When Ge(100)-(2×1), with one H on each dimer atom, after replacing 6.3 H per nm² by F (1.28 nm² cell) is calculated with r2SCAN+rVV10 (remark: from a provisional projection), the mean ICOHP of the intact Ge–Ge back bonds before modification, for surface Ge bonded to 1 F of the added atoms is -5.08 eV and the final-state average ICOHP of the unbroken back bonds to Ge of surface Ge atoms having 1 added F neighbours is -5.14 eV.